Within optB86b-vdW, Pb2CGe (R3m) is found to have a formation energy of 1.02 eV per atom.
PtRuGeSi (P2_1, monoclinic) was studied in DFT (r2SCAN), where its formation energy equals -0.37 eV per atom.
Ge2SSe (R-3m) was studied in DFT (PBEsol), where its formation energy equals -0.25 eV per atom.
Within PET-OMat-S (machine-learned potential), VCoSi (Pnma) is found to have a formation energy of -0.59 eV per atom.
Experiment gives HgTe (F-43m) a formation enthalpy of -32.2 kJ/mol (cubic, 298 K). coloradoite (HgTe) was studied in PET-MAD-S 1.6 (machine-learned potential), where its formation energy equals -0.21 eV per atom.
In the lab, NaOH (Cmcm) shows a formation enthalpy of -425 kJ/mol (rhombic, 298 K). Within DFT (PBEsol), alpha-NaOH (initial space group Cmcm) is found to have a formation energy of -1.37 eV per atom.
Within DFT-LDA, Pb3RbCs2I9 (P-3m1, trigonal) is found to have a formation energy of -1.27 eV per atom.
TiZrPb2O6 (R3m, rhombohedral) was studied in DFT (PBE), where its formation energy equals -2.37 eV per atom.
Within DFT (PBE), AlWN (P4/nmm, tetragonal) is found to have a formation energy of -0.07 eV per atom.
BiInSTe2 (R3m) was studied in r2SCAN+D3(BJ), where its formation energy equals -0.39 eV per atom.
NiMg3Si4O12 (C2, monoclinic) was studied in PBE+U, where its formation energy equals -3.04 eV per atom.
Within SevenNet-0 (machine-learned potential), In4ZnHgO8 (F-43m, cubic) is found to have a formation energy of -1.38 eV per atom.
CoNiS2 (P-3m1, trigonal) was studied in MACE-MPA-0 (machine-learned potential), where its formation energy equals -0.27 eV per atom.
TaTi2HfN4 (P3m1, trigonal) was studied in DFT-LDA (remark: doubtful: it includes the strain energy of another functional's geometry), where its formation energy equals -1.96 eV per atom.
Within DFT-LDA, ScAuH2F2 (R3m) (remark: doubtful: it includes the strain energy of another functional's geometry) is found to have a formation energy of -1.60 eV per atom.
Sr2AuCrO4 (P4/mmm) was studied in revPBE (remark: not the ground state; doubtful: it includes the strain energy of another functional's geometry), where its formation energy equals -1.60 eV per atom.
Ag12Sn3Sb (Pmm2) was studied in DFT (r2SCAN), where its formation energy equals 0.02 eV per atom.
Within DFT (r2SCAN), AgCoY2 (P4/mmm, tetragonal) (remark: doubtful: it includes the strain energy of another functional's geometry) is found to have a formation energy of -0.24 eV per atom.
Al2Cu3ScO6 (C2/m, monoclinic) was studied in SevenNet-0+D3(BJ) (machine-learned potential), where its formation energy equals -2.20 eV per atom.
Within DFT (PBEsol), a two-dimensional crystal of In2Se3 is found to have a formation energy of -0.46 eV per atom.
Within DFT (r2SCAN), ordered Ta0.5Nb0.5Ir (P4/mmm, tetragonal) (remark: doubtful: it includes the strain energy of another functional's geometry) is found to have a formation energy of -0.60 eV per atom.
Within DFT (r2SCAN), ordered Ga0.5Al0.5P (P3m1, trigonal) (ordered P3m1 structure with 38% unlike-atom pairs) is found to have a formation energy of -0.62 eV per atom.
Within DFT-LDA, Sn2AuCu5 (Amm2, orthorhombic) (remark: doubtful: it includes the strain energy of another functional's geometry) is found to have a formation energy of -0.02 eV per atom.
Within SevenNet-0+D3(BJ) (machine-learned potential), ordered Hf0.5Zr0.5O2 (C2/m, monoclinic) is found to have a formation energy of -3.46 eV per atom.
Within MACE-MPA-0 (machine-learned potential), KLiH2Se2 (P-4m2) is found to have a formation energy of -0.56 eV per atom.
AuCs5Sb2 (R-3m, rhombohedral) was studied in DFT (r2SCAN) (remark: doubtful: it includes the strain energy of another functional's geometry), where its formation energy equals -0.61 eV per atom.
Within DFT (PBEsol), cubic PbBaO3 (Pm-3m, cubic) is found to have a formation energy of -1.76 eV per atom.
Ag3PS3 (R3c) was studied in DFT (r2SCAN), where its formation energy equals -0.17 eV per atom.
Within BLYP, TiSiO4 (F-43m, cubic) is found to have a formation energy of -2.99 eV per atom.
PbSrBr4 (P4/nmm, tetragonal) was studied in r2SCAN+rVV10 (remark: doubtful: it includes the strain energy of another functional's geometry), where its formation energy equals -1.77 eV per atom.
Ga4Se3S (R3m) was studied in PBE+D3(BJ), where its formation energy equals -0.59 eV per atom.
Ruddlesden–Popper Ru2Sr3O7 (I4/mmm, tetragonal) was studied in TPSS (remark: doubtful: it includes the strain energy of another functional's geometry), where its formation energy equals -2.02 eV per atom.